compound & symmetry & case & method & remark & net spin moment of the cell [μB] & largest spin moment on one atom [μB] \\
\hline
trigonal KInBr3 (potassium indium bromide) & No. 147 & Ca_{K} defect (9-fold site), 1 in 8 & r²SCAN+D3(BJ)-ATM & - & 1 & 0.222 \\
CsVCl6 & F-43m & Ge substituting for V, 1 in 4 & optPBE-vdW & doubtful & 0.499 & 0.049 \\
BaPb2S3 & P-3m1 & P substituting for S (next to 3 Ba and 3 Pb), 8.33% P & HSE06 & doubtful & 0.250 & 0.047 \\
rhombohedral Ni5O8 (nickel oxide) & No. 166 & O_{i}[0] defect, 26-atom cell & HSE06 & - & 8 & 1.758 \\
hexagonal Br2 H12 Sr7 & No. 174 & V_{Br}[0] defect (15-fold site), 63-atom cell & LDA & - & 1.002 & 0.023 \\
2H-gallium phosphide & - & Co_{Ga} defect, 1 in 18 & RS-DDH & - & 2 & 1.942 \\
monoclinic Ba1 F1 S1 & No. 12 & La_{Ba} defect, 1 in 8 & r²SCAN & - & 1 & 0.423 \\
geikielite (MgTiO3) & R-3 & C substituting for O, 1 in 24 & PBEsol & - & 2 & 0.990 \\
AlH3 & Cmcm & Zn substituting for Al (site 1 of 2), 1 in 18 & r²SCAN & - & 1 & 0.117 \\
K3TaNb2O9 & Pm & neutral Nb vacancy (site 1 of 2), 30-atom cell & r²SCAN & doubtful: the moment doesn't fit the electron count, so bands are partly filled on this k-mesh & 4.875 & 1.003 \\
tetragonal Cu2InO4 (copper indium oxide) & No. 88 & Cu_{In}[0] defect, 28-atom cell & HSE06 & - & 2 & 0.770 \\
ZnS & P3m1 & Bi substituting for S (site 7 of 8), 1 in 24 & r²SCAN & doubtful: the moment doesn't fit the electron count, so bands are partly filled on this k-mesh & 0.750 & 0.226 \\
Ga4NP2As & P-4m2 & neutral Ga-on-As antisite, 32-atom cell & PBEsol & doubtful: the moment doesn't fit the electron count, so bands are partly filled on this k-mesh & 0.653 & 0.079 \\
trigonal Br2 I4 Sn3 & No. 164 & Se_{Br} defect, 12.5% Se & rVV10 & doubtful: the moment doesn't fit the electron count, so bands are partly filled on this k-mesh & 0.549 & 0.141 \\
monoclinic LiFeW2O8 (lithium iron tungsten oxide) & No. 15 & Ti_{Fe} defect, 1 in 4 & r²SCAN+rVV10 & not the ground state & 14 & 3.897 \\
Na2LaYSe4 & P2/m & As substituting for Se (next to 1 La, 3 Na and 2 Y), 1 in 16 & PBEsol & - & 1 & 0.444 \\